{"formula": "MnTiWO6", "sg": "No. 163", "xc": "r2SCAN+U", "W–O nearest-neighbor distance [Å]": 1.92, "Ti–O nearest-neighbor distance [Å]": 1.96, "Mn–O nearest-neighbor distance [Å]": 2.21}
{"formula": "W3Ru3Ir2", "sg": "No. 47", "xc": "r2SCAN", "W–Ru nearest-neighbor distance [Å]": 2.70, "Ru–Ir nearest-neighbor distance [Å]": 2.72}
{"formula": "Pb2YSbO6", "sg": "No. 15", "xc": "r2SCAN", "Sb–O nearest-neighbor distance [Å]": 1.99, "Y–O nearest-neighbor distance [Å]": 2.21, "Pb–O nearest-neighbor distance [Å]": 2.45}
{"formula": "Tb5Tl3", "sg": "I4/mcm", "xc": "r2SCAN", "shortest Tl–Tl distance [Å]": 3.05, "Tb–Tl nearest-neighbor distance [Å]": 3.14}
{"formula": "C6H11I3N2", "sg": "P-1", "xc": "r2SCAN+rVV10", "C–H nearest-neighbor distance [Å]": 1.08, "C–N nearest-neighbor distance [Å]": 1.33, "H–I nearest-neighbor distance [Å]": 2.92, "shortest I–I distance [Å]": 2.94}
{"formula": "Co2NbIn", "sg": "P4/mmm", "xc": "r2SCAN", "Co–Nb nearest-neighbor distance [Å]": 2.61, "Co–In nearest-neighbor distance [Å]": 2.78}
{"formula": "Ni5Pt2Ga2", "sg": "C2/m", "xc": "r2SCAN", "Ni–Ga nearest-neighbor distance [Å]": 2.45, "Ni–Pt nearest-neighbor distance [Å]": 2.55}
{"formula": "CuMgO2", "sg": "No. 141", "xc": "r2SCAN+U", "Cu–O nearest-neighbor distance [Å]": 1.98, "Mg–O nearest-neighbor distance [Å]": 2.08}
{"formula": "Li4FeGeO6", "sg": "No. 5", "xc": "r2SCAN+U", "Fe–O nearest-neighbor distance [Å]": 1.86, "Ge–O nearest-neighbor distance [Å]": 1.87, "Li–O nearest-neighbor distance [Å]": 1.99}
{"formula": "Cs7NbIn3As5", "sg": "No. 2", "xc": "r2SCAN+rVV10", "Nb–As nearest-neighbor distance [Å]": 2.40, "In–As nearest-neighbor distance [Å]": 2.79, "Cs–As nearest-neighbor distance [Å]": 3.52}
{"formula": "C24H38Si2", "sg": "No. 2", "xc": "r2SCAN+rVV10", "C–H nearest-neighbor distance [Å]": 1.08, "shortest C–C distance [Å]": 1.36, "Si–C nearest-neighbor distance [Å]": 1.87}
{"formula": "Na2Fe2Br7", "sg": "No. 1", "xc": "r2SCAN+U+rVV10", "Fe–Br nearest-neighbor distance [Å]": 2.33, "Na–Br nearest-neighbor distance [Å]": 2.84}
{"formula": "Y8RhIn3", "sg": "P63mc", "xc": "r2SCAN", "Y–Rh nearest-neighbor distance [Å]": 2.77, "Y–In nearest-neighbor distance [Å]": 3.08}
{"formula": "ZnSnBi2", "sg": "No. 122", "xc": "r2SCAN+rVV10", "Zn–Bi nearest-neighbor distance [Å]": 2.71, "Sn–Bi nearest-neighbor distance [Å]": 2.92}
{"formula": "Na2NdDyS4", "sg": "No. 10", "xc": "r2SCAN", "Dy–S nearest-neighbor distance [Å]": 2.76, "Nd–S nearest-neighbor distance [Å]": 2.83, "Na–S nearest-neighbor distance [Å]": 2.90}
{"formula": "CrCoNiRh", "sg": "Pmmm", "xc": "r2SCAN", "Co–Rh nearest-neighbor distance [Å]": 2.56, "Cr–Ni nearest-neighbor distance [Å]": 2.56}
{"formula": "TbNi4Cd", "sg": "No. 216", "xc": "r2SCAN", "shortest Ni–Ni distance [Å]": 2.44, "Ni–Cd nearest-neighbor distance [Å]": 2.89, "Tb–Ni nearest-neighbor distance [Å]": 2.89}
{"formula": "TiReSi", "sg": "No. 189", "xc": "r2SCAN", "Re–Si nearest-neighbor distance [Å]": 2.40, "Ti–Si nearest-neighbor distance [Å]": 2.62}
{"formula": "Mg5Ni6Ge", "sg": "No. 71", "xc": "r2SCAN", "Ni–Ge nearest-neighbor distance [Å]": 2.42, "Mg–Ni nearest-neighbor distance [Å]": 2.54}
{"formula": "La2Cr3Si4", "sg": "No. 14", "xc": "r2SCAN", "shortest Si–Si distance [Å]": 2.41, "Cr–Si nearest-neighbor distance [Å]": 2.43, "La–Si nearest-neighbor distance [Å]": 3.11}
{"formula": "C11H15N5OS2", "sg": "No. 2", "xc": "r2SCAN+rVV10", "C–H nearest-neighbor distance [Å]": 1.08, "C–O nearest-neighbor distance [Å]": 1.21, "C–N nearest-neighbor distance [Å]": 1.30, "shortest C–C distance [Å]": 1.49, "C–S nearest-neighbor distance [Å]": 1.73}
{"formula": "Ca2Ni6AlSi", "sg": "R-3", "xc": "r2SCAN", "Ni–Si nearest-neighbor distance [Å]": 2.26, "Ni–Al nearest-neighbor distance [Å]": 2.43, "Ca–Ni nearest-neighbor distance [Å]": 2.91}
{"formula": "NaAgSnCl6", "sg": "No. 163", "xc": "r2SCAN+rVV10", "Sn–Cl nearest-neighbor distance [Å]": 2.46, "Ag–Cl nearest-neighbor distance [Å]": 2.73, "Na–Cl nearest-neighbor distance [Å]": 2.73}
{"formula": "Y3In3PaSe8", "sg": "R-3m", "xc": "r2SCAN+rVV10", "Y–Se nearest-neighbor distance [Å]": 2.86, "Pa–Se nearest-neighbor distance [Å]": 2.87, "In–Se nearest-neighbor distance [Å]": 3.25}